First-principles data

zinc-blende BN, external pressure of 3 GPa; MS2; hole eff. mass (directional harmonic avg.) 0.522 m_e
Li2NbBiO6 (R-3, No. 148), uniaxial strain ε = +1.5% along [0001]; PBEsol; hole eff. mass (directional harmonic avg.) 1.982 m_e; energy relative to the unstrained structure 1.077 meV/atom; σ_uniaxial (tensile > 0) 2.264 GPa
WMoO6 (P4/n, No. 85); revPBE (remark: doubtful); hole eff. mass (directional harmonic avg.) 3.096 m_e
NaScSn2O6 (I-42m, No. 121); BLYP; hole eff. mass (directional harmonic avg.) 1.030 m_e